Simulation summary

Crystal	Symmetry	Theory	Formation energy [eV/atom]
URh6Pb	No. 123	r²SCAN	-0.39
Sr6MgZn2	No. 71	r²SCAN	-0.09
CaPdAuSi2	No. 119	r²SCAN	-0.66
C10H9NO3S	P-1	r2SCAN+rVV10	-0.19